crystal, space group, case, method, result
Pt₂SeSTe₂, P3m1, "SL with (m, n) = (2, 2)", PBE+D3(BJ), calculated density 9.986 g cm⁻³; mean nearest-neighbour distance 2.577 Å; lattice parameter along the a axis 3.877 Å; lattice parameter c 19.33 Å; average distance between Se and its 3 nearest neighbours 2.576 Å; average distance between S and its 3 nearest neighbours 2.511 Å
Ta₄MoWCo₂, P4/mmm, "SL with (m, n) = (1, 1)", PW91, magnetic moment per atom 0.2 Bohr magnetons per atom
ordered GaTe₀.₅Se₀.₅, -, "atomically thin sheet, parallel-stacked bilayer, Te on top of Se", HSE, calculated VBM–CBM gap 1.7 eV
Fe₂CoPt₃NiRh, Pmm2, "SL with (m, n) = (1, 1)", rSCAN, D(E) averaged from about 0.4 eV below to about 0.4 eV above E_F 0.581 states/eV per atom; spin polarization near E_F -23.95 %; largest on-site spin moment 3.357 μB